Calculated properties

aluminum nitride, Ca_Al defect, charge 0, spin 1/2, about Cs symmetry, nucleus: Al with 4 N at 1.87 to 1.90 Å, 4.53 Å from the atom with the most spin, mean of 2 alike / PBEsol on HSE06 geometries (remark: the isotropic part lacks core polarization) / isotropic ²⁷Al hyperfine coupling a: -0.47 MHz / axial ²⁷Al hyperfine coupling b (A∥ = a + 2b): 1.79 MHz
α-Al2O3 [R-3c], C on Al's site next to Y on Al's site, charge 0, spin 1/2, about C1 symmetry, nucleus: Al with 6 O at 1.78 to 2.18 Å, 3.16 Å from the atom with the most spin, mean of 2 alike / PBEsol on HSE06 geometries (remark: the isotropic part lacks core polarization) / isotropic ²⁷Al hyperfine coupling a: 21.2 MHz / axial ²⁷Al hyperfine coupling b (A∥ = a + 2b): 1.55 MHz